Simulation summary

r2SCAN meta-GGA gives Zr2AgAu in P4mm a states at Fermi level with spin-orbit coupling of 0.52 per eV per atom.
r2SCAN meta-GGA gives cubic Mn4AgSe8 in F-43m a states at the Fermi level of 0.40 per eV per atom.
r2SCAN+rVV10 predicts that rhombohedral Sn2CaAs2 in R-3m has an elastic constant (C11) of 111 GPa, an elastic constant (C12) of 32.4 GPa, an elastic constant (C13) of 28.4 GPa, an elastic constant (C33) of 64.8 GPa, an elastic constant (C44) of 46.4 GPa and an elastic constant (C14) of -19.3 GPa.
r2SCAN meta-GGA gives orthorhombic AgCu3Sc4 in Pmmm a states at the Fermi level of 0.64 per eV per atom.
r2SCAN meta-GGA gives monoclinic Sn5La4Si2 in P2/m a formation energy of -0.75 eV/atom.
r2SCAN meta-GGA predicts that orthorhombic AlW3 in Cmcm has an interband ε2 (0.5 eV) of 57, an interband ε2 (0.75 eV) of 43, an interband ε2 (1 eV) of 36, an interband ε2 (1.25 eV) of 31, an interband ε2 (1.5 eV) of 33 and an interband ε2 (2 eV) of 30.
r2SCAN meta-GGA gives tetragonal RhCo4Hf5 in P4/mmm an elastic constant (C11) of 253 GPa, an elastic constant (C12) of 116 GPa, an elastic constant (C13) of 105 GPa, an elastic constant (C33) of 274 GPa, an elastic constant (C44) of 77.1 GPa and an elastic constant (C66) of 81.1 GPa.
r2SCAN meta-GGA predicts that tetragonal In7Pt2Ca in I4/mmm has an absorption of a small sphere in water (400 to 700 nm) of 16 μm²/μm³ and an absorption of a small sphere in water (700 to 1350 nm) of 4.0 μm²/μm³.